First-principles data

B2 MgAg (Pm-3m), +0.75% biaxial strain in the (111) plane / vdW-DF-C09 (remark: without LO-TO splitting) / highest optical phonon frequency at Γ 232 cm⁻¹
ZnTeO4 (P2/c) / CHGNet 0.3.0 (machine-learned potential) (remark: without LO-TO splitting) / highest optical phonon frequency at Γ 660 cm⁻¹
Cd2Zn2S3Se (P3m1) / PET-OMat-S (machine-learned potential) (remark: without LO-TO splitting) / highest optical phonon frequency at Γ 310 cm⁻¹
TiCo2 (Fd-3m), lattice fixed to that of ZrCo2 / r2SCAN (remark: doubtful; without LO-TO splitting) / highest optical phonon frequency at Γ 325 cm⁻¹
delta-WN (P-6m2) / PBEsol (remark: without LO-TO splitting) / highest optical phonon frequency at Γ 483 cm⁻¹
NiAs-type PtSb / PBEsol (remark: without LO-TO splitting) / highest optical phonon frequency at Γ 188 cm⁻¹
ScHO2 (Cmc21), at 2 GPa / r2SCAN+D3(BJ) (remark: without LO-TO splitting) / highest optical phonon frequency at Γ 3120 cm⁻¹
hexagonal CsMgCl3, [0001] axis strained uniaxially by +1.5% / PBE (remark: without LO-TO splitting) / highest optical phonon frequency at Γ 352 cm⁻¹